First-principles data

| crystal | space group | case | functional | remark | result |
|---|---|---|---|---|---|
| monoclinic W$_3$MoTe$_7$Se | Pm | - | DFT-LDA | doubtful: it includes the strain energy of another functional's geometry | energy of mixing from W3MoTe8 and W3MoSe8 in the Pm structure 20.30 meV/atom |
| orthorhombic Ba$_4$Ti$_2$PtO$_{10}$ | Cmce | $\mathrm{Nb_{Ti}}$ center, on 1 of 4 sublattice sites | HSEsol | - | calculated gap between filled and empty levels 1.922 eV; net spin moment of the cell 1 μB; largest spin moment on one atom 0.440 μB |
| La2PbSnO6 | R-3 | neutral La vacancy, 30-atom cell, from the pure elements | MACE-MPA-0+D3(BJ) (machine-learned potential) | - | defect formation energy 8.7 eV |
| GaB5As6 | Cm | - | r2SCAN meta-GGA | - | lattice constant a 13.04 Å; lattice constant b 3.457 Å; lattice constant c 8.332 Å; density 5.272 g/cm³; mean distance to the nearest neighbour 2.097 Å; β of the conventional cell 106.0 ° |
| ScAlN2 | I41/amd | (101) surface, 7.7 Å film | PET-OMat-S (machine-learned potential) | - | surface energy 1.5 J/m2 |
| orthorhombic TiIrSi$_2$ | Pmc2$_1$ | (110) surface, 8.9 Å thin film | DFT (PBE) | - | density of states within about 0.2 eV of the Fermi level 0.456 states/eV per atom |
| trigonal GaAlN$_2$ | P3m1 | - | revPBE | - | calculated widest gap near the Fermi level 2.898 eV; calculated gap between filled and empty levels 2.898 eV |
| trigonal Pd$_4$Te$_5$Se$_3$ | P3m1 | - | DFT (PBE) | doubtful: it includes the strain energy of another functional's geometry | energy of formation -0.3 eV/atom |
| tetragonal tungsten disilicide | I4/mmm | (001) surface, 3.9 Å thin film | DFT (PBEsol) | doubtful: it includes the strain energy of another functional's geometry | surface energy 2.7 J/m2 |
| monoclinic Bi$_5$SbTe$_9$ | Cm | sheet, 1L | DFT-LDA | doubtful: it includes the strain energy of another functional's geometry | energy of formation -0.1 eV/atom |
| zinc-blende gallium phosphide | - | (110) surface, 15.6 Å thin film | DFT (PBE) | - | mean distance to the nearest neighbour 2.368 Å; distance between the film's outermost nuclei 14.05 Å; shortest distance between two atoms 2.343 Å |
| rhombohedral SnBiSbTe$_4$ | R3m | - | rev-vdW-DF2 | - | volume 33 Å³/atom |
| MnP-type NiSi | Pnma | - | DFT (PBEsol) | - | density of states within about 0.4 eV of the Fermi level 0.265 states/eV per atom |
| MoWS4 | Cm | sheet, 3 layers | HSE06@PBE | doubtful | electron affinity 3.7 eV |
| orthorhombic BaSc$_2$HfO$_6$ | Pmc2$_1$ | - | MACE-MPA-0 (machine-learned potential) | - | shear modulus (Hill average) 60.85 GPa; Young's modulus (Hill average) 160.3 GPa; Poisson's ratio (Hill average) 0.318; longitudinal speed of sound in a polycrystal 5.958 km/s; transverse speed of sound in a polycrystal 3.081 km/s; elastic Debye temperature 436.8 K |
| hexagonal ZrMoN$_2$ | P-6m2 | $\mathrm{O_{N}}$ center, on 1 of 18 sublattice sites | r2SCAN meta-GGA | - | density of states within about 0.4 eV of the Fermi level 0.469 states/eV per atom |